Computed values

Sb2Ga2NAs3 (#156) by r2SCAN-L => density of states within about 0.2 eV of the Fermi level 0.215 states/eV per atom